Calculated properties

Pt10SnGe (P-1) / r2SCAN / density of states within about 0.4 eV of the Fermi level 0.763 states/eV per atom / highest zone-centre vibration of the computed cell 194.6 cm⁻¹ / energy of mixing from Pt5Ge and Pt5Sn in the C2/m structure 16.52 meV/atom